{"formula": "triclinic LiNiCl4", "sg": "P-1, no. 2", "xc": "HSE06 hybrid DFT", "magnitude of the largest Ni magnetic moment within atomic spheres [μ_B]": 1.10}
{"formula": "monoclinic NaCrZr2F11", "sg": "C2/m, no. 12", "xc": "HSE06 hybrid DFT", "magnitude of the largest Cr magnetic moment within atomic spheres [μ_B]": 3.16}
{"formula": "triclinic ZnCoP2O7", "sg": "P-1, no. 2", "xc": "HSE06 hybrid DFT", "magnitude of the largest Co magnetic moment within atomic spheres [μ_B]": 2.63}
{"formula": "rhombohedral Pb2CeFeO6", "sg": "R3, no. 146", "xc": "HSE06 hybrid DFT", "magnitude of the largest Fe magnetic moment within atomic spheres [μ_B]": 4.02, "magnitude of the largest Pb magnetic moment within atomic spheres [μ_B]": 0.15, "magnitude of the largest O magnetic moment within atomic spheres [μ_B]": 0.11}
{"formula": "triclinic Ag3(PO4)2", "sg": "P-1, no. 2", "xc": "HSE06 hybrid DFT", "magnitude of the largest Ag magnetic moment within atomic spheres [μ_B]": 0.52}
{"formula": "monoclinic RbZnVCl6", "sg": "C2, no. 5", "xc": "HSE06 hybrid DFT", "magnitude of the largest V magnetic moment within atomic spheres [μ_B]": 1.75}
{"formula": "tetragonal Cs2NbCl6", "sg": "I4/mmm, no. 139", "xc": "HSE06 hybrid DFT", "magnitude of the largest Nb magnetic moment within atomic spheres [μ_B]": 0.64}
{"formula": "rhombohedral K2NiP2O6", "sg": "R-3m, no. 166", "xc": "HSE06 hybrid DFT", "magnitude of the largest Ni magnetic moment within atomic spheres [μ_B]": 1.77}
{"formula": "orthorhombic Cr3O8", "sg": "Pnnm, no. 58", "xc": "HSE06 hybrid DFT", "magnitude of the largest Cr magnetic moment within atomic spheres [μ_B]": 1.67}
{"formula": "orthorhombic Ti2VO4", "sg": "Fdd2, no. 43", "xc": "HSE06 hybrid DFT", "magnitude of the largest V magnetic moment within atomic spheres [μ_B]": 2.02, "magnitude of the largest Ti magnetic moment within atomic spheres [μ_B]": 0.60}
{"formula": "orthorhombic Cs2PdAuO4", "sg": "Amm2, no. 38", "xc": "HSE06 hybrid DFT", "magnitude of the largest Pd magnetic moment within atomic spheres [μ_B]": 0.39, "magnitude of the largest O magnetic moment within atomic spheres [μ_B]": 0.25}
{"formula": "inverse weberite MnGaF5·2H2O", "xc": "HSE06 hybrid DFT", "magnitude of the largest Mn magnetic moment within atomic spheres [μ_B]": 4.30}